Calculated properties

Compound & Space group & System & Method & Remark & Result \\
\hline
AgYTe2 & P-42_1m, no. 113 & F replacing Te (F_Te) & r2SCAN+rVV10 with HSE06 band edges & further charges may be stable & emission width at 300 K (hole capture at charge -1) 0.34 eV \\
RuYNaH6 & F-43m, no. 216 & Zr replacing Y (Zr_Y) & r2SCAN with HSE06 band edges & - & emission width at 300 K (hole capture at charge 0) 0.42 eV \\
Si2Se3S & Cm, no. 8 & N replacing S (N_S) & r2SCAN+rVV10 with HSE06 band edges & further charges may be stable & emission width at 300 K (electron capture at charge 0) 0.51 eV \\
CaSrSe2 & P4/nmm, no. 129 & Li replacing Ca (Li_Ca) & r2SCAN+rVV10 with HSE06 band edges & further charges may be stable & emission width at 300 K (electron capture at charge 0) 0.39 eV \\
BaSbO4B & Pnma, no. 62 & Sn replacing Sb (Sn_Sb) & r2SCAN with HSE06 band edges & further charges may be stable & emission width at 300 K (electron capture at charge 0) 0.71 eV \\
TiHf7O16 & P1, no. 1 & Nb replacing Hf (Nb_Hf), 1a position with (x, y, z) = (0.48, 0.48, 0.5) & r2SCAN with HSE06 band edges & - & emission width at 300 K (hole capture at charge 0) 0.53 eV \\
BN & F-43m & C on N's site & HSE06 & further charges may be stable & emission width at 300 K (electron capture at charge 0) 0.73 eV \\
zinc-blende AlP & F-43m & P on Al's site & DD-RSH-CAM & - & emission width at 300 K (hole capture at charge +1) 0.34 eV \\
BiSr4I5 & C2/m, no. 12 & C replacing Bi (C_Bi) & r2SCAN+rVV10 with HSE06 band edges & further charges may be stable & emission width at 300 K (electron capture at charge 0) 0.35 eV \\
AlCd2AgS4 & I-42m, no. 121 & N replacing S (N_S) & r2SCAN with HSE06 band edges & - & emission width at 300 K (electron capture at charge 0) 0.27 eV \\
Li8Nb2O9 & P-1 & Mg on Li's site, site 2i at 0.29 0.63 0.05 & r2SCAN with HSE06 band edges & further charges may be stable & emission width at 300 K (hole capture at charge 0) 0.69 eV \\
In2Sc4O9 & P-3c1, no. 165 & Sc vacancy (V_Sc), Wyckoff position 4d (1/3, 2/3, 0.31) & r2SCAN with HSE06 band edges & - & emission width at 300 K (electron capture at charge -2) 0.69 eV \\
ZnY2O4 & C2/m, no. 12 & O self-interstitial (O_i) & r2SCAN with HSE06 band edges & - & emission width at 300 K (electron capture at charge -1) 0.67 eV \\
8H-carborundum & - & B replacing C (B_C), 2b site (1/3, 2/3, 0.22) & r2SCAN with HSE06 band edges & - & emission width at 300 K (electron capture at charge 0) 0.42 eV \\
Al3GaO6 & R-3, no. 148 & Ga vacancy (V_Ga) & r2SCAN with HSE06 band edges & further charges may be stable & emission width at 300 K (electron capture at charge -2) 0.83 eV \\
beta-gallium sesquioxide & C2/m, no. 12 & B replacing Ga (B_Ga), atomic position 4i: 0.09, 0, 0.29 & HSE06 & - & emission width at 300 K (electron capture at charge +1) 0.84 eV \\